{"formula": "KRbWCl6", "sg": "F-43m, no. 216", "xc": "PET-MAD-S 1.6 (machine-learned potential)", "ΔE_f [eV/atom]": -1.6}
{"formula": "Cs2InBiBr5Cl", "sg": "I4mm, no. 107", "xc": "PET-OMat-S (machine-learned potential)", "ΔE_f [eV/atom]": -1.4}
{"formula": "Hf2Zr2NbC3N2", "sg": "Imm2, no. 44", "xc": "PET-MAD-S 1.6 (machine-learned potential)", "ΔE_f [eV/atom]": -1.4}
{"formula": "ordered Ta0.5Nb0.5C", "sg": "P4/mmm, no. 123", "xc": "DFT-PBEsol", "ΔE_f [eV/atom]": -0.7}
{"formula": "K4ZnCd3O6", "sg": "P1", "xc": "DFT-PBE", "remark": "doubtful: it includes the strain energy of another functional's geometry", "ΔE_f [eV/atom]": -1.2}
{"formula": "In2GaAl2As5", "sg": "R3m, no. 160", "xc": "PBE+D3(BJ)", "remark": "doubtful: it includes the strain energy of another functional's geometry", "ΔE_f [eV/atom]": -0.3}
{"formula": "pyrite-type PdAs2", "xc": "PET-OMAD-S (machine-learned potential)", "ΔE_f [eV/atom]": -0.3}
{"formula": "Li2TaNbS6", "sg": "R3, no. 146", "xc": "WC", "remark": "doubtful: it includes the strain energy of another functional's geometry", "ΔE_f [eV/atom]": -1.0}
{"formula": "PdAuSn2", "sg": "P-3m1, no. 164", "xc": "PET-OMat-S (machine-learned potential)", "ΔE_f [eV/atom]": -0.4}
{"formula": "RhPt3", "sg": "Pm-3m, no. 221", "xc": "PET-OMat-S (machine-learned potential)", "ΔE_f [eV/atom]": 0.0}
{"formula": "Ca3AsPO8", "sg": "R3m, no. 160", "xc": "revTPSS", "remark": "doubtful: it includes the strain energy of another functional's geometry", "ΔE_f [eV/atom]": -2.6}
{"formula": "Li3Bi", "sg": "P63/mmc, no. 194", "measured": "Li3Bi (Fm-3m): formation enthalpy = -234 kJ/mol", "xc": "DFT-PBE", "remark": "doubtful: it includes the strain energy of another functional's geometry", "ΔE_f [eV/atom]": -0.5}
{"formula": "CsRbTeBr6", "sg": "F-43m", "xc": "PBE+D3(BJ)", "remark": "doubtful: it includes the strain energy of another functional's geometry", "ΔE_f [eV/atom]": -1.3}
{"formula": "ε-In2S3", "measured": "In2S3 (I41/amd): formation enthalpy = -355.6 kJ/mol (298 K)", "xc": "DFT-PBEsol", "ΔE_f [eV/atom]": -0.6}
{"formula": "HfZrCN", "sg": "R3m, no. 160", "xc": "DFT-PBE", "ΔE_f [eV/atom]": -1.4}
{"formula": "Ni3Cd2Sn2", "sg": "C2/m", "xc": "DFT-PBEsol", "remark": "doubtful: it includes the strain energy of another functional's geometry", "ΔE_f [eV/atom]": -0.1}